{"formula": "a regular Zr-O bond near the interface of orthorhombic Hf0.5Zr0.5O2(100) on amorphous SiO2", "case": "0.6 Å into the orthorhombic Hf0.5Zr0.5O2 from interface 1, total charge 0, reaction: Zr-O + H2O → Zr-OH + H-O", "xc": "r²SCAN+rVV10", "remark": "one path at one site in one model; not checked against measurements", "energy of the initial state with respect to the neutral site plus free H2O [eV]": -0.31, "formation energy of the final state from the neutral site and gas-phase H2O [eV]": -0.66}
{"formula": "a regular As-As bond near the interface of Al2O3 on As-terminated GaAs(001)", "case": "1.5 Å into the GaAs from interface 2, the lower As-terminated (001) face of GaAs against Al2O3, total charge 0, reaction: As-As + H2O → As-OH + H-As", "xc": "DFT-HSE06", "remark": "one path at one site in one model; the molecule starts bonded to another atom; may include a change elsewhere in the stack; not checked against measurements", "energy of the initial state with respect to the neutral site plus free H2O [eV]": -1.07}